Computed values

PBEsol gives the band of the antisymmetric Mo-O stretch of O bonded to Mo (one mode per cell) at the reacting site before the step O-H* + O-MoO2Cl* → (O)2MoO2* + HCl (earlier: MoO2Cl2 binds at O-H and loses Cl as HCl) on (2×1)-reconstructed Si(100) surface with each dimer capped by one OH and one H and all OH on the same side of the row (1.2 nm² supercell) (remark: not checked against measurements; another conformer than in r2SCAN+rVV10; rough, from few k-points) an IR band intensity per simulation cell (sum over both field directions parallel to the surface) of 260 km/mol.

r²SCAN+rVV10 gives the band of the Si-Cl stretch of Cl bonded to Si (one mode per cell) at the reacting site after the step O-SiMe3* + SiH2Cl2 → O-SiH2Cl* + SiMe3Cl (earlier: SiMe3(NMe2) binds at O-H and loses NMe2 as HNMe2) on OH-terminated α-cristobalite SiO2(101) with 4.9 single Si-OH groups per nm² (1.6 nm² supercell) (remark: not checked against measurements; the product may have lower forms) an absolute IR intensity A per cell (E-field perpendicular to the surface) of 4.3 km/mol.

PBEsol predicts that the band of the symmetric N-H stretch of weakly hydrogen-bonded NH2 bonded to Si (3 modes per cell) at the reacting site before the step N-H* + SiPh(OMe)3 → N-SiPh(OMe)2* + MeOH on β-Si3N4(0001) with 6.0 NH2 and 6.0 NH per nm² (1.5 nm² cell) (remark: not checked against measurements) has an absolute IR intensity A per cell (E-field perpendicular to the surface) of 5.7 km/mol.